Simulation summary

Within PBEsol, Na2CrO4 (space group R-3) (remark: without LO-TO splitting) is found to have a highest-frequency Γ mode without LO–TO splitting of 958 1/cm.

Ti2N2O (space group P-3m1) was studied in HSE06 (remark: without LO-TO splitting), where its highest-frequency Γ mode without LO–TO splitting equals 693 1/cm.

C₅FeS₅ (space group C2/c) (external pressure of 6 GPa) was studied in r2SCAN+rVV10 (remark: without LO-TO splitting), where its highest-frequency Γ mode without LO–TO splitting equals 1437 1/cm.

Within BLYP, Br₃Cd₃Sb (space group Pm) (remark: without LO-TO splitting) is found to have a highest-frequency Γ mode without LO–TO splitting of 180 1/cm.

Al₂IrCrO₈ (aluminum iridium chromium oxide) (space group Cmmm) was studied in PET-OMat-S (machine-learned potential) (remark: without LO-TO splitting), where its highest-frequency Γ mode without LO–TO splitting equals 770 1/cm.

PdAg₂Te (palladium silver telluride) (space group Cmcm) was studied in MACE-MPA-0 (machine-learned potential) (remark: without LO-TO splitting), where its highest-frequency Γ mode without LO–TO splitting equals 206 1/cm.

Within MACE-MPA-0 (machine-learned potential), LaWO₄ (lanthanum tungsten oxide) (space group C2/c) (remark: without LO-TO splitting) is found to have a highest-frequency Γ mode without LO–TO splitting of 671 1/cm.

TiAgNiGa (space group F-43m) was studied in PBEsol (remark: without LO-TO splitting), where its highest-frequency Γ mode without LO–TO splitting equals 227 1/cm.

Within PBEsol, SrSn₂Te₃ (strontium tin telluride) (space group Immm) (remark: without LO-TO splitting) is found to have a highest-frequency Γ mode without LO–TO splitting of 158 1/cm.

Within HSE06, the Sr-Mg-Ag compound SrMgAg₅ (space group I-4m2) (remark: without LO-TO splitting) is found to have a highest-frequency Γ mode without LO–TO splitting of 247 1/cm.

Within PBEsol, the Sr-Bi compound Sr₃Bi₂ (space group R-3c) (remark: without LO-TO splitting) is found to have a highest-frequency Γ mode without LO–TO splitting of 131 1/cm.

Within HSE06, Ta6FeBi2 (space group P-62m) (remark: without LO-TO splitting) is found to have a highest-frequency Γ mode without LO–TO splitting of 242 1/cm.

MnB₂ (manganese boride) (space group P6/mmm) was studied in MACE-MPA-0 (machine-learned potential) (remark: not the ground state; without LO-TO splitting), where its highest-frequency Γ mode without LO–TO splitting equals 869 1/cm.

Fe₃In₂Si₄ (iron indium silicide) (space group Cmcm) was studied in PBEsol (remark: without LO-TO splitting), where its highest-frequency Γ mode without LO–TO splitting equals 441 1/cm.

the Nb-Ru-Co compound Nb₂Ru₇Co (space group P3m1) was studied in PET-OMat-S (machine-learned potential) (remark: without LO-TO splitting), where its highest-frequency Γ mode without LO–TO splitting equals 251 1/cm.

Within SevenNet-l3i5 (machine-learned potential), TiZnCd2 (space group P4/mmm) (remark: without LO-TO splitting) is found to have a highest-frequency Γ mode without LO–TO splitting of 209 1/cm.

the Ru-Rh-Ni compound Ru₂Rh₄Ni₅ (space group P-1) was studied in PBEsol (remark: without LO-TO splitting), where its highest-frequency Γ mode without LO–TO splitting equals 267 1/cm.

C16H12N8O2 (space group P-1) was studied in rVV10 (remark: without LO-TO splitting), where its highest-frequency Γ mode without LO–TO splitting equals 3129 1/cm.

the Ru-Ni-Co-Al compound RuNi₃Co₃Al (space group R3m) was studied in SevenNet-0 (machine-learned potential) (remark: without LO-TO splitting), where its highest-frequency Γ mode without LO–TO splitting equals 318 1/cm.

Within MACE-MPA-0 (machine-learned potential), Bi₂PS₂ (space group C2/m) (remark: without LO-TO splitting) is found to have a highest-frequency Γ mode without LO–TO splitting of 336 1/cm.

Within LDA, Ti5Fe3 (space group Cmmm) (remark: without LO-TO splitting) is found to have a highest-frequency Γ mode without LO–TO splitting of 331 1/cm.

GaBPAs (space group R3m) was studied in BEEF-vdW (remark: without LO-TO splitting), where its highest-frequency Γ mode without LO–TO splitting equals 696 1/cm.

Pb2GeCl6 (space group R-3m) was studied in r2SCAN+rVV10 (remark: without LO-TO splitting), where its highest-frequency Γ mode without LO–TO splitting equals 216 1/cm.

the Ru-Cu compound RuCu₂ (space group Cmcm) was studied in MACE-MPA-0 (machine-learned potential) (remark: without LO-TO splitting), where its highest-frequency Γ mode without LO–TO splitting equals 217 1/cm.